Calculated properties

According to r2SCAN, an O atom (bonded to 1 In, 1 Ga and 2 Zn at 1.83 to 2.13 Å) in amorphous InGaZnO₄ generated with a cooling rate of 3 K/ps (defect-free, quenched sample 5) (remark: such values missed their lab check; a learned potential made the glass; the sign means little, as η is near 1) has a C_Q (e²qQ/h) of ¹⁷O of 2.45 MHz and an asymmetry ηQ of the quadrupole coupling tensor of 0.94. According to LAK on r²SCAN geometries, an O atom (bonded to 1 In and 3 Zn; 2.65 Å from the defect) at an O vacancy holding two H (charge 0; as two H on metals; the missing O was bonded to 3 In and 1 Zn; nearest metals In at 2.1 Å, Zn at 2.1 Å, In at 2.2 Å, In at 2.6 Å and Zn at 2.9 Å) in a-InZnO (In:Zn = 1:3) (remark: such values missed their lab check; a learned potential made the glass) has a C_Q (e²qQ/h) of ¹⁷O of 2.62 MHz. According to r2SCAN, an O atom (bonded to 3 In and 1 Zn; 3.10 Å from the defect) at interstitial H (charge -1; as H on metal; nearest metals Zn at 1.6 Å, In at 1.8 Å, In at 3.2 Å, In at 3.4 Å and Ga at 3.5 Å) in amorphous phase of In-Ga-Zn-O with 2:1:1 cation stoichiometry (remark: such values missed their lab check; a learned potential made the glass; usually not the lowest form at this charge; includes a lasting rearrangement of the glass) has a C_Q (e²qQ/h) of ¹⁷O of 1.84 MHz and an asymmetry ηQ of the quadrupole coupling tensor of 0.71. At the r2SCAN level, an O atom (bonded to 2 In and 2 Zn; 2.76 Å from the defect) at an O vacancy holding one H (charge +1; as H on metal; the missing O was bonded to 2 In and 1 Ga; nearest metals Ga at 1.7 Å, In at 2.2 Å, In at 2.3 Å, Zn at 2.7 Å and Zn at 3.5 Å) in amorphous In-Ga-Zn oxide (In:Ga:Zn = 4:2:3) (remark: such values missed their lab check; a learned potential made the glass) shows a C_Q (e²qQ/h) of ¹⁷O of 2.24 MHz and an asymmetry ηQ of the quadrupole coupling tensor of 0.84.